First-principles data

| formula | space group | functional | density of states within about 0.4 eV of the Fermi level [states/eV per atom] |
|---|---|---|---|
| hafnium zirconium molybdenum nitride HfZrMoN₃ | P6₃mc, hexagonal | LDA | 0.437 |